According to r²SCAN, RbVMoO<sub>6</sub> (No. 1) (spin-unpolarized) has a density of 4.02 g/cm^3 and a cohesive energy (E<sub>coh</sub>) of 5.46 eV atom⁻¹.
At the r²SCAN level, Li2SrSn2Te4 (R-3m) shows a density of 5.07 g/cm^3 and a cohesive energy (E<sub>coh</sub>) of 3.20 eV atom⁻¹.
In the lab, ZrBr4 (Pa-3) shows a density of 3.98 g/cm³ and a cohesive energy of 3.75 eV per atom (heats of formation). At the r²SCAN+rVV10 level, ZrBr<sub>4</sub> (No. 139) shows a density of 4.37 g/cm^3, a signed distance to the hull of all other phases (positive above) of 160 meV atom⁻¹ and a cohesive energy (E<sub>coh</sub>) of 3.80 eV atom⁻¹.
According to r²SCAN, SrHg(SCN)<sub>4</sub> (No. 23) has a density of 2.82 g/cm^3, a signed distance to the hull of all other phases (positive above) of 273 meV atom⁻¹ and a cohesive energy (E<sub>coh</sub>) of 4.67 eV atom⁻¹.